Q: What does DFT-r2SCAN give for Ta6NbGa (Pm-3)?
A: The N_5d(EF) of Ta in states/(eV·Ta atom) is 0.66, the N_4d(EF) of Nb in states/(eV·Nb atom) is 0.62, the N_4s(EF) of Ga in states/(eV·Ga atom) is 0.015 and the N_4p(EF) of Ga in states/(eV·Ga atom) is 0.096.

Q: What does DFT-r2SCAN give for orthorhombic CaNiAl (Pnma)?
A: The N_3d(EF) of Ca in states/(eV·Ca atom) is 0.30, the N_3d(EF) of Ni in states/(eV·Ni atom) is 0.46 and the N_3p(EF) of Al in states/(eV·Al atom) is 0.52.

Task: estimate the DFT-r2SCAN result for hexagonal Zr5InPb3 (P63/mcm).
Answer: N_4d(EF) of Zr in states/(eV·Zr atom) 0.84, N_5s(EF) of In in states/(eV·In atom) 0.009, N_5p(EF) of In in states/(eV·In atom) 0.34, N_6s(EF) of Pb in states/(eV·Pb atom) 0.012 and N_6p(EF) of Pb in states/(eV·Pb atom) 0.13

Q: What does DFT-r2SCAN give for monoclinic In5Ga4Sn2 (C2/m)?
A: The N_5s(EF) of In in states/(eV·In atom) is 0.12, the N_5p(EF) of In in states/(eV·In atom) is 0.29, the N_4s(EF) of Ga in states/(eV·Ga atom) is 0.094, the N_4p(EF) of Ga in states/(eV·Ga atom) is 0.24, the N_5s(EF) of Sn in states/(eV·Sn atom) is 0.078 and the N_5p(EF) of Sn in states/(eV·Sn atom) is 0.37.

Task: estimate the DFT-r2SCAN result for anti-NiAs-type rhodium monoboride.
Answer: N_4d(EF) of Rh in states/(eV·Rh atom) 0.15 and N_2p(EF) of B in states/(eV·B atom) 0.067

Q: What does DFT-r2SCAN give for monoclinic AcOsSi2 (P21/m)?
A: The N_6d(EF) of Ac in states/(eV·Ac atom) is 0.42, the N_5f(EF) of Ac in states/(eV·Ac atom) is 0.11, the N_5d(EF) of Os in states/(eV·Os atom) is 0.46 and the N_3p(EF) of Si in states/(eV·Si atom) is 0.21.

Q: What does DFT-r2SCAN give for rhombohedral V3Cr3As2 (R32)?
A: The N_3d(EF) of V in states/(eV·V atom) is 0.63, the N_3d(EF) of Cr in states/(eV·Cr atom) is 0.78, the N_4s(EF) of As in states/(eV·As atom) is 0.009 and the N_4p(EF) of As in states/(eV·As atom) is 0.070.

Task: estimate the DFT-r2SCAN result for B2 YbIn.
Answer: N_5d(EF) of Yb in states/(eV·Yb atom) 0.42, N_4f(EF) of Yb in states/(eV·Yb atom) 0.69, N_5s(EF) of In in states/(eV·In atom) 0.022 and N_5p(EF) of In in states/(eV·In atom) 0.37

Q: What does DFT-r2SCAN give for hexagonal CaLaCo4Si2 (P-6m2)?
A: The N_3d(EF) of Ca in states/(eV·Ca atom) is 0.25, the N_5d(EF) of La in states/(eV·La atom) is 1.20, the N_4f(EF) of La in states/(eV·La atom) is 0.073, the N_3d(EF) of Co in states/(eV·Co atom) is 0.56 and the N_3p(EF) of Si in states/(eV·Si atom) is 0.20.

Q: What does DFT-r2SCAN give for tetragonal Rh4Cu3Sb (I4/mmm)?
A: The N_4d(EF) of Rh in states/(eV·Rh atom) is 1.53, the N_3d(EF) of Cu in states/(eV·Cu atom) is 0.62, the N_5s(EF) of Sb in states/(eV·Sb atom) is 0.029 and the N_5p(EF) of Sb in states/(eV·Sb atom) is 0.13.

Task: estimate the DFT-r2SCAN result for monoclinic Am4Ti4O9S4 (Cm).
Answer: N_6d(EF) of Am in states/(eV·Am atom) 0.089, N_5f(EF) of Am in states/(eV·Am atom) 2.63, N_3d(EF) of Ti in states/(eV·Ti atom) 0.26, N_2p(EF) of O in states/(eV·O atom) 0.060 and N_3p(EF) of S in states/(eV·S atom) 0.10

Q: What does DFT-r2SCAN give for cubic ScNiCuSn (F-43m)?
A: The N_3d(EF) of Sc in states/(eV·Sc atom) is 0.58, the N_3d(EF) of Ni in states/(eV·Ni atom) is 0.42, the N_3d(EF) of Cu in states/(eV·Cu atom) is 0.091, the N_5s(EF) of Sn in states/(eV·Sn atom) is 0.015 and the N_5p(EF) of Sn in states/(eV·Sn atom) is 0.21.

Q: What does DFT-r2SCAN give for tetragonal Mn6Zn2CN (P4/mmm)?
A: The N_3d(EF) of Mn in states/(eV·Mn atom) is 0.44, the N_3d(EF) of Zn in states/(eV·Zn atom) is 0.010, the N_2p(EF) of C in states/(eV·C atom) is 0.19 and the N_2p(EF) of N in states/(eV·N atom) is 0.043.

Q: What does DFT-r2SCAN give for orthorhombic ZrMnAl2 (Cmcm)?
A: The N_4d(EF) of Zr in states/(eV·Zr atom) is 0.44, the N_3d(EF) of Mn in states/(eV·Mn atom) is 0.38 and the N_3p(EF) of Al in states/(eV·Al atom) is 0.093.

Q: What does DFT-r2SCAN give for orthorhombic CaMg3 (Cmcm)?
A: The N_3d(EF) of Ca in states/(eV·Ca atom) is 0.81.

Task: estimate the DFT-r2SCAN result for Y2Ni4CuP3 (P-4m2).
Answer: N_4d(EF) of Y in states/(eV·Y atom) 0.52, N_3d(EF) of Ni in states/(eV·Ni atom) 0.51, N_3d(EF) of Cu in states/(eV·Cu atom) 0.13 and N_3p(EF) of P in states/(eV·P atom) 0.27